Crystal	Symmetry	Case	Functional	Remark	Substitution energy [eV]
Ca2MgCu4Si3	P-4m2	Sb substituting for Si (4-fold site), 1 in 12	PET-MAD-S 1.6 (machine-learned potential)	-	-0.48
LaCN2F	Cmcm, orthorhombic	P_N, 1/20 substitution	PBEsol	-	3.11
ZrPdSi	Pnma, orthorhombic	Hf_Zr, 1/8 substitution	PBEsol	-	0.19
Si2GeSn	Pmm2, orthorhombic	Bi_Sn (next to 2 Ge and 2 Sn), 1/8 substitution	r2SCAN	-	0.90
LaCO	C2/m, monoclinic	As_C, 1/8 substitution	r2SCAN	doubtful: it includes the strain energy of another functional's geometry	2.15
W2MoAl8	C2/m	Hg substituting for Al (next to 7 Al and 5 W), 1 in 24	r2SCAN	-	2.27
Ca4AsBiO	I4mm	F substituting for O, 1 in 5	SevenNet-0 (machine-learned potential)	-	-0.06
InAl2As3	P1	P substituting for As (site 6 of 6), 1 in 12	PBEsol	-	-0.17